DFT results

Compound & Symmetry & System & Functional & Remark & Substitution energy E_sub [eV] \\
\hline
AuCaO6Pt2 & #12 & C substituting for O (3-fold site), site fraction 1/18 & SevenNet-0 (machine-learned potential) & - & 3.7 \\
AgHfInPd & #216 & Cd substituting for In, site fraction 1/8 & r²SCAN & doubtful & 0.4 \\
CaMoO4 & #141 & vanadium substituting for Mo, site fraction 1/6 & r2SCAN+rVV10 & - & 1.1 \\
Ni & #225 & substitutional Cr dopant, site fraction 1/27 & PBEsol & doubtful & 0.1 \\
chalcopyrite As2CdSn & - & Bi substituting for Cd, site fraction 1/8 & PBEsol & - & 1.5 \\
BaMg6Zn4 & P-6m2 & Cu substituting for Zn (8-fold site), 1 in 12 & HSE06 & - & 0.2 \\
TiMo5Al2 & P-4m2 & Si substituting for Al, 1 in 8 & vdW-DF2 & doubtful: it includes the strain energy of another functional's geometry & 0.2 \\
HfZr2PtTe8 & P3m1 & Se substituting for Te (site 3 of 8), 1 in 32 & rVV10 & - & -0.6 \\